Calculated properties

the surface step BHOC(CH₃)(CHC(CH₃)(O))* → BOC(CH₃)(CHC(CH₃)(O))* + H* on the Mo(110) surface was studied in r2SCAN+rVV10//rev-vdW-DF2 (remark: not checked against measurements), where its reaction energy for separately adsorbed reactants and products equals 0.03 eV.
An O atom (bonded to 2 In and 2 Zn; 3.44 Å from the defect) at interstitial H (charge +1; as a hydroxyl; nearest metals In at 2.6 Å, In at 2.7 Å, Zn at 2.8 Å, Zn at 3.0 Å and In at 3.1 Å) in a-InGaZnO₄ at a low density of 5.53 g/cm³ was studied in r²SCAN (remark: such values missed their lab check; a learned potential made the glass; the sign means little, as η is near 1), where its ¹⁷O quadrupole coupling constant (C_Q) equals -1.94 MHz and its asymmetry parameter of the nuclear quadrupole interaction equals 0.90.
a neutral He atom interacting with a neutral Y atom in vacuum (lowest-energy state found, separate α and β spatial orbitals) was studied in scalar-relativistic r2SCAN (remark: spin-contaminated, so the true ground state's may differ), where its number of unpaired electrons (nα − nβ) at r = 1.1 Å equals 1, its number of unpaired electrons (nα − nβ) at r = 1.2 Å equals 1, its number of unpaired electrons (nα − nβ) at r = 1.3 Å equals 1, its number of unpaired electrons (nα − nβ) at r = 1.4 Å equals 1, its number of unpaired electrons (nα − nβ) at r = 1.5 Å equals 1 and its number of unpaired electrons (nα − nβ) at r = 1.6 Å equals 1.
The hydrogen interstitial paired with a substitutional tin atom in diamond cubic elemental silicon (charge 0, spin 1/2, about C3v symmetry, nucleus: Si with 3 Si at 2.34 to 2.35 Å and 1 Sn at 2.55 Å, 2.55 Å from the atom with the most spin, mean of 3 alike) was studied in DD-PBE0 on HSE06 geometries (remark: this charge is never the stable one; sensitive to the k-mesh; the isotropic part lacks core polarization), where its isotropic hyperfine interaction with the ²⁹Si nucleus equals -3.35 MHz and its axial spin-dipolar term b of the ²⁹Si A-tensor (A∥ = a_iso + 2b) equals -3.83 MHz.
Within B2GP-PLYP-D3(BJ)//ωB97X-D3(BJ), F⁻ formation from gaseous CHF=CF by electron-induced ion-pair dissociation, leaving C₂HF⁺ (parent molecule: 1,2-difluorovinyl radical) (remark: not checked against measurements) is found to have a thermodynamic threshold (T = 0 K) of 10.01 eV.
Within transition-state theory on PBE0-D3(BJ) on r2SCAN+rVV10 geometries, one H2 molecule in amorphous-phase Si₄O₅N₂ (remark: not checked against measurements; a learned potential made the glass; uncertain by an order of magnitude or more; a real film may be far more permeable; in some cells the top is approximate, as no saddle converged) is found to have a log10 permeability in mol/(m s Pa) at 25 °C (dilute-gas limit, median of 5 cells) of -24.0, a log10 permeability in mol/(m s Pa) at 200 °C (dilute-gas limit, median of 5 cells) of -19.9, a log10 permeability in mol/(m s Pa) at 400 °C (dilute-gas limit, median of 5 cells) of -17.8 and a log10 permeability in mol/(m s Pa) at 900 °C (dilute-gas limit, median of 5 cells) of -15.6.
A surface O atom (bonded to H and Al; accepting an H bond from O; level with the surface's top heavy atom; one of 9 alike) of AlN(0001), with OH on three in four of the top Al atoms and H2O on the rest was studied in r2SCAN+rVV10 (remark: the slab has an unscreened polarization field; the surface is metastable, as it has a lower form), where its O-H bond distance equals 0.97 angstrom, its O-Al bond distance equals 1.77 angstrom and its H···acceptor distance of the hydrogen bond accepted from O equals 1.68 angstrom.
Within PW6B95-D3(BJ)//ωB97X-D3(BJ), the gas-phase reaction WF6 + SiH3OSiOSiH3 → W(SiF(OSiH3)2)F5 (second reactant: a molecular model of a twofold Si, which is a silylene; surface modeled: silica) (remark: not checked against measurements) is found to have an activation enthalpy at 298 K relative to the separated reactants on the singlet surface of -6.1 kJ/mol.
Sulfur at the oxygen position paired with boron at the silicon position in quartz (silicon dioxide) [No. 154] (C1 geometry, q = 0) was studied in RPBE at r2SCAN's lattice, where its mean B–O distance (defect B to 3 O neighbours) equals 1.414 angstrom.
gaseous ZnCl2(AsH3)⁺ (doublet, in loosely held pieces, cation of: (arsine)dichlorozinc) was studied in ωB97X-D3(BJ) (remark: DFT may falsely share the charge between the ion's pieces), where its smallest Zn–Cl separation equals 2.056 angstrom and its Zn–As separation equals 4.155 angstrom.
Within PBEsol ΔSCF on r2SCAN+rVV10 geometries, a Hf atom (bonded to 4 F, and to Ru of the surface) of intact adsorbed HfF4 on bare Ru(0001) surface (at a coverage of 0.99/nm²) (remark: its lab check passed, but had no case like this; its calibration, in a metal, may not carry over; less sure for a transition metal in a compound) is found to have a Hf 4f7/2 core-level binding energy relative to EF (calibrated against one experimental peak) of 15.57 eV.
the reaction Rh(MeCp)* → Rh(cyclo[C(CH2)CHCHCHCH])* + H* on Rh(211) was studied in RPBE//rev-vdW-DF2 (remark: this method puts whole depositions too far uphill), where its reaction energy for separately adsorbed reactants and products equals -0.11 eV.
Within HSE06, substitutional defect Pd_Te in an unsupported 2H-MoTe₂ sheet one monolayer thick (remark: the defect holds the carrier little better than the perfect sheet does; such values missed their lab check) is found to have a (1-/2-) defect level above the top of the valence band of 1.89 eV, a (1-/2-) defect level below the bottom of the conduction band of -0.32 eV and an ε(-1/-2) − E_vac of -3.33 eV.
A Zn atom (bonded to 4 O at 1.90 to 2.09 Å) in In-Ga-Zn oxide (amorphous, 5:1:3 metal atomic ratio) (melt-quench model no. 1, without defects) was studied in r²SCAN (remark: such values missed their lab check; a learned potential made the glass), where its zinc-67 quadrupolar coupling C_Q equals -28.4 MHz and its asymmetry parameter of the nuclear quadrupole interaction equals 0.56.
Within PBE0-D3(BJ)//ωB97X-D3(BJ), the gas-phase ion-pair dissociation e⁻ + CHF₂Cl → CHF₂⁺ + Cl⁻ + e⁻ (remark: not checked against measurements) is found to have a thermodynamic threshold (T = 0 K) of 8.87 eV.
The (210) face of TiSi (titanium monosilicide) [No. 62] (outer planes as cut: Ti2/Ti2/Si2/Si2 at depths of 0.0/0.5/0.6/2.3 Å, axes: 6.5 × 3.6 × 5.0 Å) was studied in RPBE//rev-vdW-DF2 (remark: not checked against measurements), where its surface formation energy (at mid-range chemical potentials) equals 2.72 J/m^2.
Within HSE06 on r2SCAN+rVV10 geometries, H⁺ bonded to N at the 180° (213̄0) domain wall in wurtzite GaN (array of kinks spaced 2.5 cells apart on an IDB*, wall moves as the kinks move, defect of charge +1, wall area 87 Å²/defect) (remark: not checked against measurements) is found to have an activation energy for motion of an equal area of pristine domain wall of 1.137 eV.
Within r2SCAN+rVV10, the reaction Si-CH3 + H2 → Si-H + CH4 of one molecule with one Si-CH3 bond in porous OSG (SiCOH) network of composition Si₂₇C₁₈O₄₅H₅₄ with three Si atoms for every two methyl groups (post-reaction structure, single representative site, starting from Si-C length 1.84 Å, attacked Si coordination 3 O + 1 C, leaving C coordination 3 H + 1 Si, angles at C of 111, 111 and 111 deg to the bond) (remark: the glass is a bond-switching model) is found to have a net Bader charge of the silicon atom under attack of 3.12 e and a net Bader charge on the reacting molecule's attacking H of -0.66 e.
Within RPBE on rescaled rev-vdW-DF2 geometries, Mg in place of one Nb atom in the top plane of the Nb(110) surface (remark: the same calculation in rev-vdW-DF2 missed its lab check on pure metals) is found to have a Mg-for-Nb substitution energy vs. solid magnesium and niobium of -0.15 eV and a segregation energy relative to the equivalent site 4.6 Å below the surface (negative if this site is favored) of -0.93 eV.
Within PBEsol at r2SCAN's lattice, C on N's site next to interstitial O in β-Si3N4 [P63/m] (charge +2, C1 symmetry, local vibrational mode: the highest of 2, shared by the defect's O and C) is found to have a harmonic frequency of 1201 cm^-1.
(3-aminopropyl)triethoxysilane adsorbed on bare RuO2(110) (molecular adsorption, coverage 0.85 nm⁻²) was studied in rev-vdW-DF2 (remark: at best metastable, as a reacted form is lower in r2SCAN+rVV10), where its shortest bond length between an N atom of the adsorbate and an Ru atom of the surface equals 2.16 angstrom.
Within PBE0-D3(BJ)//ωB97X-D3(BJ), loss of neutral OH on electron ionization of gas-phase Zr(OH) to leave Zr⁺ and 2 free electrons (remark: not checked against measurements; an atom's spin-orbit lowering may be too small) is found to have a thermodynamic threshold (T = 0 K) of 11.47 eV.
[Mn(C₂H₄O₇P₂)(H₂O)₄]²⁻ in aqueous solution (octahedral, sextet, ligand bound by 2 phosphoryl O, protonated at alcohol O; ligand, in any protonation state: 1-hydroxyethane-1,1-diphosphonate) was studied in B3LYP-D4/C-PCM with no outer waters, where its oxygen–hydrogen bond length for the most positive hydrogen equals 0.971 angstrom, its zero point energy EZP equals 475.8 kJ/mol and its CN of Mn equals 6.
Within r2SCAN ΔSCF on r2SCAN+rVV10 geometries, a Mo atom (in Cl3Mo; bonded to 3 Cl, and to 7 Al of the surface) of the adsorbed product of the step MoCl4* → MoCl3* + Cl* (earlier: MoCl5 dissociates at its bond to Cl) on bare Al(111) surface (at a coverage of 0.91/nm²) (remark: not checked against measurements; the product may have lower forms; less sure for a transition metal in a compound) is found to have a Mo 3d5/2 binding energy plus the adsorbate-free surface's work function minus the 3d5/2 binding energy of Mo bonded to 6 C in gaseous molybdenum hexacarbonyl of -3.43 eV, an initial-state part of the Mo 3d5/2 shift (relative to Mo bonded to 6 C in gaseous hexacarbonylmolybdenum, after adding the adsorbate-free surface's work function) of -0.36 eV and a final-state (screening) part of the Mo 3d5/2 shift (relative to Mo bonded to 6 C in gaseous hexacarbonylmolybdenum, after adding the adsorbate-free surface's work function) of -3.07 eV.